{"compound": "TaNbN", "space_group": "P3̄m1, trigonal", "method": "mBEEF", "density of states within about 0.2 eV of the Fermi level [states/eV per atom]": 0.432}